DFT results

compound	symmetry	system	method	calculated energy gap [eV]	experimental value
BaCl2	-	thin (10-10)-oriented layer, thickness ≈ 14 Å, I substituted for the outermost Cl	r²SCAN	4.01	-
ordered Sn0.5Ge0.5O2(010)	Cmmm	9.8 Å thick film	PBE0@PBE	3.16	-
tetragonal GeO2(100)	-	4.5 Å thick film	HSE	4.10	bulk GeO2 (rutile, P42/mnm): band gap = 4.68 eV
Nb4N5(001)	I4/m	6.4 Å thick film	GGA-PBE	0.00	-
TlYS2(11-20)	R-3m	7.9 Å thick film	GLLB-SC	3.56	-
PbSiGe2	R3m	-	GGA-PBEsol	0.00	-
YNbO4	P2_1	-	GW (G0W0@PBEsol)	4.05	YNbO4 (C2/c): band gap = 4.1 eV
CdSiCTe	P3m1	(11-20) surface, 3.9 Å film	GGA-PBEsol	1.43	-